Ti$_{6}$Fe$_{2}$CoIr$_{3}$ in I4mm / PBEsol / mean atomic volume: 14 Å3/atom
Heusler FeCo2Ge in Fm-3m, Mg substituting for Fe, 1 in 8 / MACE-MPA-0 (machine-learned potential) / substitution energy E$_{sub}$: -0.2 eV
LiAlSe2(110) slab in I-42d, 10.3 Å film / HSEsol / E$_{vac}$ − E$_{CBM}$: 3.2 eV
Ba$_{2}$HfS$_{2}$Se$_{2}$ in I4/mmm / r2SCAN+rVV10 / mean atomic volume: 28 Å3/atom
TiAlNb2C4 in P-1, neutral C vacancy (next to 1 Al, 3 Nb and 2 Ti), 32-atom cell, from the pure elements / PET-MAD-S 1.6 (machine-learned potential) / formation energy E$_{f}$: 0.8 eV
BaNiO2 in Cmcm, Si substituting for Ni, 1 in 8 / HSE06 / calculated maximum gap around the Fermi energy: 2.322 eV / calculated E$_{LUMO}$ − E$_{HOMO}$: 2.322 eV / M$_{tot}$ per cell: 2 μB / maximum site-projected spin moment: 1.061 μB
GeBi$_{2}$Te$_{4}$ in R$\bar{3}$m, Hg$_{Bi}$ center, site fraction 1/8 / mBEEF / calculated maximum gap around the Fermi energy: 0.819 eV / calculated E$_{LUMO}$ − E$_{HOMO}$: 0.000 eV [lab value: undoped GeBi2Te4 (R-3m): band gap = 0.2 eV (0 K)]
(100)-oriented ordered Ga$_{0.2}$Al$_{0.8}$P$_{0.8}$As$_{0.2}$ surface in Imm2, 5.8 Å thick film / r2SCAN+D3(BJ) (remark: doubtful: it includes the strain energy of another functional's geometry) / specific surface energy: 1.2 J/m2